Simulation summary

YFe3 (R-3m), (01-12) slab by r2SCAN -> surface energy 1.69 J/m²
SrRhGa4 (Pmma), (012) slab by r2SCAN -> surface energy 0.96 J/m²
Fe2O(NO3)4 (C2/c), (110) slab by r²SCAN+U+rVV10 -> surface energy 0.18 J/m²
In7SnCAs7S32 (P1), (111) slab by r²SCAN+rVV10 -> surface energy 0.47 J/m²
SbAsS3 (Pnma), (102) surface by r²SCAN+rVV10 -> surface energy 0.26 J/m²
InGaAl2Sb4 (I-42m), (110) surface by r²SCAN+rVV10 -> surface energy 0.68 J/m²
Sm4Re3Al5 (C2221), (110) surface by PBEsol -> surface energy 1.52 J/m²
HfCo2 (P63/mmc), (10-12) slab by r2SCAN -> surface energy 2.39 J/m²
NbNi6Al (P4/mmm), (001) slab, NM calculation by r2SCAN -> surface energy 2.52 J/m²
La2PtSb2 (I-42d), (105) slab by r²SCAN+rVV10 -> surface energy 1.06 J/m²
(SF6)(F2) (R-3), (12-32) slab by r²SCAN+rVV10 -> surface energy 0.09 J/m²
CdSc2Se4 (Fd-3m), (310) surface by r²SCAN+rVV10 -> surface energy 0.75 J/m²
VCu (P4/nmm), (001) slab by r2SCAN -> surface energy 2.26 J/m²
BaNb2O6 (Pbam), (010) slab by r2SCAN -> surface energy 0.76 J/m²
MnCo7 (Fm-3m), (331) slab by r2SCAN -> surface energy 2.61 J/m²
ordered Mg0.75Hg0.25S (P-43m), (210) slab by r2SCAN -> surface energy 0.77 J/m²